First-principles data

* Sr2Ca3Bi4 (P21/c): Meep, on r²SCAN with the gap of HSE06 193 nm extinction ratio as a wire-grid polarizer 12.4 dB, wire-grid polarizer transmittance at 193 nm 26 %
* Ni₁₅Fe₂Y₂ (R-3m, No. 166): Meep, on r²SCAN 193 nm extinction ratio as a wire-grid polarizer 11.4 dB, wire-grid polarizer transmittance at 193 nm 26 %
* InMg₂Ge₂ (P4/mbm, No. 127): Meep, on r²SCAN 193 nm extinction ratio as a wire-grid polarizer 6.1 dB, wire-grid polarizer transmittance at 193 nm 27 %
* Sn₈Ba₃Li₄ (C2/m, No. 12): Meep, on r²SCAN 193 nm extinction ratio as a wire-grid polarizer 8.1 dB, wire-grid polarizer transmittance at 193 nm 24 %